Simulation summary

A C atom (bonded to 3 H and N; one of 2 alike) of intact adsorbed 1,3-dimethylimidazol-2-ylidene on Ru(0001)-(2×2) with 0.25 ML of O in hcp sites (θ = 0.99 nm⁻²) was studied in RPBE ΔSCF on r²SCAN+rVV10 geometries (remark: not checked against measurements; a bond of the surface opens), where its core-level C 1s binding-energy shift (relative to C bonded to 3 H and N in gaseous IMe, after adding the adsorbate-free surface's work function) equals -0.47 eV.
Within r2SCAN, an extra Mg atom in amorphous TiO2 (charge +2, Fermi level at mid-gap, mean over cells' lowest sites) (remark: not checked against measurements; a learned potential made the glass) is found to have a solution energy relative to bulk Mg of -5.63 eV and a solution energy relative to an isolated Mg atom of -7.34 eV.
A Zn atom (bonded to 4 O; 2.60 Å from the defect) at interstitial H (charge +1; as a hydroxyl; nearest metals Zn at 2.6 Å, Zn at 2.6 Å, In at 2.8 Å, In at 2.9 Å and Ga at 3.2 Å) in low-density amorphous structure of InGaZnO4 at 5.24 grams per cubic centimetre was studied in r2SCAN (remark: not checked against measurements; a learned potential made the glass; without the cell's charged background, about 0.2 eV higher per unit of positive charge; with the core hole its sign may differ), where its Zn 1s binding energy shift in the initial-state approximation, relative to the Zn mean in the pristine film equals -0.40 eV and its initial-state Zn 1s core-level binding energy shift relative to the same atom in the defect-free structure equals -0.41 eV.
Within HSE06, Si-doped polar orthorhombic (Pca2_1) HfO2 with Si on 6.25% of the cation sites and uncompensated vacancies on 3.12% of the O sites (no applied stress, one SQS realization with cell contents Hf30Si2O62) (remark: not checked against measurements) is found to have an orientationally averaged static dielectric constant, clamped cell of 21.6, a tr(ε∞)/3 of 4.62, a long-axis (a) static dielectric constant, strain-clamped of 18.5, an εb at fixed strain (static) of 23.4 and a static dielectric constant along the polar c axis at fixed strain of 22.9.
Interstitial C in zinc-blende SiGe (space group F-43m) (an ordered alloy, charge -1, spin 1/2, about Cs symmetry, nucleus: Si with 4 Ge at 2.38 to 2.40 Å, 5.74 Å from the atom with the most spin, mean of 4 alike) was studied in r²SCAN on HSE06 geometries, where its spin density integrated over the atom's Voronoi cell equals 0.015 electrons.
a dangling bond of C3≡Si• type near the SiO2/4H-SiC(1-100) interface (0.3 Å from interface 1, 4H-SiC side) was studied in HSE06 (remark: one site in one model; this method failed its lab check), where its thermodynamic charge-state transition energy (0/-1) measured from the valence band top of amorphous SiO2 equals 5.10 eV and its Ec − E(0/-1), amorphous SiO2 equals 2.37 eV.
Within ωB97X-D3(BJ), the transition state of the gas-phase ligand exchange NiCp2 + AlH3 → NiHCp + AlH2Cp (triplet path, step 1 of 2) is found to have a magnitude of the imaginary vibrational frequency of 191 cm-1, a Hirshfeld fragment charge (first reactant) of 0.26 e and a sum of atomic spin populations over the first reactant of 1.98.
A Pd substitutional on Si in tetragonal GeSi3 (space group P-4m2, #115) (ordered alloy, 1c site with 4 Si nearest neighbors at an average distance of 2.36 Å) was studied in r2SCAN (remark: may be far off, from a poor partition), where its QTAIM charge of the Pd atom with the defect in the +2 charge state equals -0.94 e, its QTAIM charge of the Pd atom with the defect in the +1 charge state equals -0.98 e, its QTAIM charge of the Pd atom with the defect in the 0 charge state equals -1.04 e and its QTAIM charge of the Pd atom with the defect in the -1 charge state equals -1.09 e.